DFT results

Rh3Sb2Te2 in P21/c | r2SCAN | states at the Fermi level per eV per atom of its element (Rh 4d): 0.44 | states at the Fermi level per eV per atom of its element (Sb 5s): 0.059 | states at the Fermi level per eV per atom of its element (Sb 5p): 0.33 | states at the Fermi level per eV per atom of its element (Te 5s): 0.035 | states at the Fermi level per eV per atom of its element (Te 5p): 0.27
Rb2CeMnO4 in P2/m | r2SCAN+U | formation energy: -2.40 eV/atom